At the r2SCAN level, cobalt on the silicon site (CoSi) in 3C-SiC (electrically neutral, paramagnetic with 1 unpaired e⁻) (remark: rough, as its spin state depends on the k-points; rough, as a distortion around the defect is nearly unstable) shows an on-site IFC of Co (softest axis) of 18.4 eV/Å², an on-site IFC of Co (intermediate axis) of 18.4 eV/Å² and an on-site force constant of Co along the stiffest direction of 18.7 eV/Å².